First-principles data

ceria(111)/rhombohedral molybdenum disulfide (0001) junction / r²SCAN+rVV10 / work of separation: 0.347 J/m² / shortest distance across: 2.98 Å / interface dipole: -0.0485 eV
film of cobalt disilicide on silicon(110), with segregated Ge / r2SCAN meta-GGA / interface energy: 1.08 J/m²
Cmcm InBr(010) on Pm-3m PbTiO3(100) / r²SCAN+rVV10 / work of separation: 0.517 J/m² / shortest distance across: 2.58 Å / interface dipole: -0.106 eV
barium aluminate (0001)/CaGeN2(101) junction / r²SCAN+rVV10 / work of separation: 2.37 J/m² / shortest distance across: 1.91 Å / interface dipole: 1.64 eV